First-principles data

TbAgAs2 (space group Pnma), neutral Tb vacancy, Tb-rich | r2SCAN meta-GGA | ΔE_f: 5.64 eV
ditantalum boride (Ta2B) (space group I4/mcm), neutral boron vacancy (V_B), in the boron-rich limit | r2SCAN meta-GGA (remark: Another defect let the crystal relax to a form that is 9 meV per atom lower, so the crystal may be unstable, though in a metal so small a gain may come from the sampling of k-points) | ΔE_f: 3.56 eV
Cu4O(PO4)2 (space group P-1), neutral copper vacancy (V_Cu), Wyckoff 2i, x = 0.39, y = 0.61, z = 0.76, copper-rich growth | r2SCAN meta-GGA | ΔE_f: 3.03 eV
CuSi2P3 (space group Imm2), neutral phosphorus vacancy (V_P), Wyckoff position 2b (0, 0.5, 0.25), in the P-rich limit | r2SCAN meta-GGA | ΔE_f: 2.16 eV
β-lithium phosphate, neutral lithium vacancy (V_Li), 2a position, fractional coordinates 0, 0.16, 0, lithium-rich environment | r2SCAN meta-GGA | ΔE_f: 5.75 eV
La3Ir2 (space group R-3), neutral Ir vacancy, Ir-rich | r2SCAN meta-GGA | ΔE_f: 1.47 eV
Hf4FeIr3 (space group I4/mmm), neutral Hf vacancy, Hf-rich | r2SCAN meta-GGA (remark: ends as Ir on Hf's site beside a vacancy of Ir) | ΔE_f: 2.37 eV
La4Mg7Ge6 (space group C2/m), neutral lanthanum vacancy (V_La), Wyckoff 4i, x = 0.23, y = 0, z = 0.11, lanthanum-rich growth | r2SCAN meta-GGA | ΔE_f: 2.41 eV
V3B4 (space group Immm), neutral boron vacancy (Vac_B), Wyckoff 4i, x = 0, y = 0, z = 0.43, boron-rich growth | r2SCAN meta-GGA | ΔE_f: 1.83 eV
Ba2Zn2Bi2O (space group P6_3/mmc), neutral zinc vacancy (V_Zn), in the zinc-rich limit | r²SCAN+rVV10 | ΔE_f: 1.10 eV
ZrOsP (space group P-62m), neutral Os vacancy, Os-rich | r2SCAN meta-GGA | ΔE_f: 0.42 eV
ThSi2-type yttrium disilicide (space group I4_1/amd), neutral silicon vacancy (V_Si), in the silicon-rich limit | r2SCAN meta-GGA | ΔE_f: -0.59 eV
La6MnGe2S14 (space group P3), neutral germanium vacancy (V_Ge), Wyckoff position 1b at (1/3, 2/3, 0.58), in the Ge-rich limit | r2SCAN meta-GGA | ΔE_f: 3.66 eV
Zr3Cu4Ge2 (space group P-62m), neutral Zr vacancy, Zr-rich | r2SCAN meta-GGA | ΔE_f: 3.09 eV
La3Ga4Al7 (space group C2/m), neutral Al vacancy, site 4i at 0.33 0 0.97, Al-rich | r2SCAN meta-GGA | ΔE_f: 0.56 eV
RuSb (space group Pnma), neutral antimony vacancy (V_Sb), in the antimony-rich limit | r2SCAN meta-GGA (remark: ends as Ru on Sb's site beside a vacancy of Ru) | ΔE_f: 2.35 eV
RuP3O9 (space group P-1), neutral O vacancy, site 2i at 0.33 0.88 0.07, O-rich | r2SCAN meta-GGA | ΔE_f: 3.43 eV
TlSe-type InGaTe2 (space group I4/mcm), neutral Te vacancy, Te-rich | r²SCAN+rVV10 (remark: Another defect let the crystal relax to a form that is 18 meV per atom lower, so the crystal is unstable at 0 K, and these numbers are for the undistorted form) | ΔE_f: 2.13 eV
ordered Mg0.5Hg0.5Se (space group P3m1), neutral selenium vacancy (V_Se), 1a position, fractional coordinates 0, 0, 0.63, selenium-rich environment | r²SCAN+rVV10 | ΔE_f: 1.74 eV
EuPt2Si2 (space group P4/nmm), neutral platinum vacancy (V_Pt), 2a position, fractional coordinates 0.75, 0.25, 0, platinum-rich environment | r2SCAN meta-GGA | ΔE_f: 1.86 eV
Cs4KLiFe2F12 (space group R-3m), neutral iron vacancy (V_Fe), in the iron-rich limit | r²SCAN+U (remark: ends as Li on Fe's site beside a vacancy of Li) | ΔE_f: 11.85 eV
Rh (space group Fm-3m), neutral Rh vacancy, Rh-rich | r2SCAN meta-GGA | ΔE_f: 1.78 eV [observed: Rh (Fm-3m): vacancy formation energy = 1.9 eV (from non-linear high-temperature specific heat, modulation calorimetry)]
AgCd2GaTe4 (space group I-42m), neutral cadmium vacancy (V_Cd), in the cadmium-rich limit | r²SCAN+rVV10 | ΔE_f: 2.13 eV
STAS (Sr3Al3TaSi2O14), neutral strontium vacancy (V_Sr), in the strontium-rich limit | r2SCAN meta-GGA | ΔE_f: 11.25 eV
nickel digermanide (NiGe2) (space group Cmce), neutral nickel vacancy (V_Ni), in the nickel-rich limit | r2SCAN meta-GGA | ΔE_f: 1.27 eV
zinc sulfide (ZnS) (space group P3m1), neutral zinc vacancy (V_Zn), 1a position, fractional coordinates 0, 0, 0.5, zinc-rich environment | r2SCAN meta-GGA | ΔE_f: 4.66 eV
Pd5InSe (space group P4/mmm), neutral palladium vacancy (V_Pd), Wyckoff 4i, x = 0, y = 0.5, z = 0.28, palladium-rich growth | r2SCAN meta-GGA | ΔE_f: 0.62 eV
Ag2HgGeS4 (space group Pc), neutral mercury vacancy (V_Hg), in the mercury-rich limit | r2SCAN meta-GGA | ΔE_f: 1.94 eV
AgAl3As2Se2 (space group P-4m2), neutral silver vacancy (V_Ag), in the silver-rich limit | r2SCAN meta-GGA | ΔE_f: 0.59 eV
NaOsO3 (space group Pnma), neutral Na vacancy, Na-rich | r2SCAN meta-GGA | ΔE_f: 3.21 eV
ordered Ge0.125Si0.875 (space group P-43m), neutral germanium vacancy (V_Ge), in the germanium-rich limit | r2SCAN meta-GGA | ΔE_f: 4.03 eV
boron subphosphide (B6P) (space group R-3m), neutral phosphorus vacancy (V_P), in the phosphorus-rich limit | r2SCAN meta-GGA | ΔE_f: 6.51 eV